First-principles data

1. Sr$_3$AsN (Pnma): r2SCAN+rVV10 square root of the per-axis mean-square displacement (MSD) of Sr at 0 K 0.046 Å, square root of the per-axis mean-square displacement (MSD) of As at 0 K 0.049 Å, square root of the per-axis mean-square displacement (MSD) of N at 0 K 0.062 Å
2. Zn$_3$BeO$_4$ (Pmn2$_1$): r2SCAN square root of the per-axis mean-square displacement (MSD) of Zn at 0 K 0.042 Å, square root of the per-axis mean-square displacement (MSD) of Be at 0 K 0.059 Å, square root of the per-axis mean-square displacement (MSD) of O at 0 K 0.052 Å
3. dirubidium disulfide (Immm): r2SCAN+rVV10 square root of the per-axis mean-square displacement (MSD) of Rb at 0 K 0.056 Å, square root of the per-axis mean-square displacement (MSD) of S at 0 K 0.067 Å
4. Rb$_6$IBr$_5$ (C2/m): r2SCAN+rVV10 square root of the per-axis mean-square displacement (MSD) of Rb at 0 K 0.057 Å, square root of the per-axis mean-square displacement (MSD) of I at 0 K 0.052 Å, square root of the per-axis mean-square displacement (MSD) of Br at 0 K 0.059 Å
5. Nb$_2$NiRuSn$_2$ (I-42d): r2SCAN square root of the per-axis mean-square displacement (MSD) of Nb at 0 K 0.034 Å, square root of the per-axis mean-square displacement (MSD) of Ni at 0 K 0.039 Å, square root of the per-axis mean-square displacement (MSD) of Ru at 0 K 0.032 Å, square root of the per-axis mean-square displacement (MSD) of Sn at 0 K 0.033 Å
6. Cu2GaAlSe4 (I-4): r2SCAN square root of the per-axis mean-square displacement (MSD) of Cu at 0 K 0.053 Å, square root of the per-axis mean-square displacement (MSD) of Ga at 0 K 0.044 Å, square root of the per-axis mean-square displacement (MSD) of Al at 0 K 0.052 Å, square root of the per-axis mean-square displacement (MSD) of Se at 0 K 0.042 Å
7. apatite-type Ba$_5$V$_3$O$_{12}$F: r2SCAN square root of the per-axis mean-square displacement (MSD) of Ba at 0 K 0.039 Å, square root of the per-axis mean-square displacement (MSD) of V at 0 K 0.040 Å, square root of the per-axis mean-square displacement (MSD) of O at 0 K 0.067 Å, square root of the per-axis mean-square displacement (MSD) of F at 0 K 0.080 Å
8. Y$_6$RuO$_{12}$ (R-3): r2SCAN square root of the per-axis mean-square displacement (MSD) of Y at 0 K 0.036 Å, square root of the per-axis mean-square displacement (MSD) of Ru at 0 K 0.030 Å, square root of the per-axis mean-square displacement (MSD) of O at 0 K 0.057 Å
9. fergusonite erbium orthotantalate (C2/c): r2SCAN square root of the per-axis mean-square displacement (MSD) of Er at 0 K 0.029 Å, square root of the per-axis mean-square displacement (MSD) of Ta at 0 K 0.027 Å, square root of the per-axis mean-square displacement (MSD) of O at 0 K 0.054 Å
10. G-phase Sc$_6$Ni$_7$Al$_{16}$: r2SCAN square root of the per-axis mean-square displacement (MSD) of Sc at 0 K 0.046 Å, square root of the per-axis mean-square displacement (MSD) of Ni at 0 K 0.044 Å, square root of the per-axis mean-square displacement (MSD) of Al at 0 K 0.049 Å
11. SmAsO4 (I41/a): r2SCAN square root of the per-axis mean-square displacement (MSD) of Sm at 0 K 0.031 Å, square root of the per-axis mean-square displacement (MSD) of As at 0 K 0.033 Å, square root of the per-axis mean-square displacement (MSD) of O at 0 K 0.055 Å
12. WRh$_3$ (P6$_3$/mmc): r2SCAN square root of the per-axis mean-square displacement (MSD) of W at 0 K 0.027 Å, square root of the per-axis mean-square displacement (MSD) of Rh at 0 K 0.031 Å
13. K$_3$InP$_2$ (Ibam): r2SCAN+rVV10 square root of the per-axis mean-square displacement (MSD) of K at 0 K 0.070 Å, square root of the per-axis mean-square displacement (MSD) of In at 0 K 0.042 Å, square root of the per-axis mean-square displacement (MSD) of P at 0 K 0.058 Å
14. beta-RuP4 (P-1): r2SCAN square root of the per-axis mean-square displacement (MSD) of Ru at 0 K 0.030 Å, square root of the per-axis mean-square displacement (MSD) of P at 0 K 0.042 Å
15. LiGaCl$_3$ (Pnma): r2SCAN square root of the per-axis mean-square displacement (MSD) of Li at 0 K 0.120 Å, square root of the per-axis mean-square displacement (MSD) of Ga at 0 K 0.048 Å, square root of the per-axis mean-square displacement (MSD) of Cl at 0 K 0.065 Å
16. CrAsSe (P2$_1$3): r2SCAN square root of the per-axis mean-square displacement (MSD) of Cr at 0 K 0.041 Å, square root of the per-axis mean-square displacement (MSD) of As at 0 K 0.039 Å, square root of the per-axis mean-square displacement (MSD) of Se at 0 K 0.038 Å